Computed values

WC predicts that MoW2Mn6Si3 [C2/m] (remark: doubtful: it includes the strain energy of another functional's geometry) has an enthalpy of mixing ΔH_mix from the P4/mmm end members WMn2Si and MoMn2Si of 0.241 meV per atom.
DFT-PBEsol predicts that HfNb5C4 [C2/m] has a bulk modulus B0 of 239 GPa.